1. TaMn2Pt9 (P4/mmm): r²SCAN Bader partial charge averaged over Ta sites 1.88 e, Bader partial charge averaged over Mn sites 1.11 e, Bader partial charge averaged over Pt sites -0.46 e
2. Ir4 La2 P3 Zn1 (P4̄m2): r²SCAN density of states at the Fermi level 0.41 per eV per atom
3. C₈H₁₂F₆N₃P (P1̄): r²SCAN with spin–orbit coupling SOC-corrected r2SCAN band gap 5.17 eV
4. Ca1 In2 Y3 (Pmma): r²SCAN Y 4d electron count per atom (filled states) 2.0, DOS-weighted average of E − E_F over occupied Y 4d states -1.44 eV, In 5s electron count per atom (filled states) 1.2, DOS-weighted average of E − E_F over occupied In 5s states -5.64 eV, In 5p electron count per atom (filled states) 2.8, DOS-weighted average of E − E_F over occupied In 5p states -1.58 eV
5. Fe2 Ir1 Pt2 (Immm), 193Ir Mössbauer parameters: r²SCAN chemical isomer shift of Ir relative to iridium metal 0.31 mm/s
6. N4 Pu2 Th1 (Cmcm): r²SCAN density of states at the Fermi level 0.13 per eV per atom
7. Mn1 Ni2 (I4₁/amd): r²SCAN V_zz(Mn) -0.18 ×10²¹ V/m², electric field gradient asymmetry η at the manganese nucleus 0.06, magnitude of the Mn quadrupole coupling constant 1.43 MHz, highest nuclear quadrupole resonance frequency of manganese 0.429 MHz
8. Ge1 Mg2 Pt1 (P6₃/mmc): r²SCAN reflectance at a wavelength of 450 nm 50 %, reflectance at a wavelength of 550 nm 53 %, reflectance at a wavelength of 633 nm 53 %, reflectance at a wavelength of 650 nm 53 %